Crystal; Case; Method; Remark; Specific resistance added to the clean boundary's [fΩ m²]; Specific resistance [fΩ m²]; Mean electron reflection probability [%]; Landauer conductance per area [×10¹⁵ S/m²]
Mg at the Σ5 (310)[001] symmetric tilt grain boundary in bcc Mo; substituting for Mo, 3.19 solute atoms per nm²; LAK + Landauer transport; "the same calculation in r2SCAN missed its lab check on pure metals' clean boundaries; may not be converged"; 0.383; 1.09; 56.2; 0.5179
Ta at the Σ7 (21-30)[0001] symmetric tilt grain boundary in hcp Ru; substituted for Ru, areal solute concentration 3.28 atoms/nm²; LAK + Landauer transport; "the same calculation in r2SCAN missed its lab check on pure metals' clean boundaries; may not be converged"; 0.102; 0.680; 49.9; 0.7342
Cl segregated to the Σ11 (113)[1-10] symmetric tilt GB in face-centred cubic Ir; substituted for Ir, areal solute concentration 2.72 atoms/nm²; PBEsol + Landauer transport; "the same calculation in r2SCAN missed its lab check on pure metals' clean boundaries; may not be converged"; 0.158; 0.437; 47.2; 1.082
Ag segregated to the Σ11 (113)[1-10] symmetric tilt GB in face-centred cubic Cu; substituted for Cu, areal solute concentration 1.18 atoms/nm²; PBEsol + Landauer transport; "the same calculation in r2SCAN missed its lab check on pure metals' clean boundaries; may not be converged"; 0.0032; 0.0683; 7.21; 1.054
N at the Σ3(112)[1-10] symmetric tilt GB in fcc Rh; interstitial segregant, 2.83 atoms/nm² of boundary; PBEsol + Landauer transport; "the same calculation in r2SCAN missed its lab check on pure metals' clean boundaries; the solute changed the boundary's structure; the functionals differ widely on the added resistance; may not be converged"; 0.013; 0.399; 47.8; 1.199
interstitial C at the Σ3 (111)[1-10] symmetric tilt grain boundary in CsCl-type NiAl; with 1.76 solute atoms per square nanometre; LAK + Landauer transport; "the same calculation in r2SCAN missed its lab check on pure metals' clean boundaries; may not be converged"; 0.276; 0.994; 51.7; 0.5204
Mn on the Al site at the Σ3 (112)[1-10] symmetric tilt grain boundary of CsCl-type RuAl; with 1.15 solute atoms per square nanometre; LDA + Landauer transport; "the same calculation in r2SCAN missed its lab check on pure metals' clean boundaries; what a magnetic solute adds depends strongly on the functional; the functionals differ on the solute's moment; may not be converged"; 0.128; 0.746; 50.5; 0.6764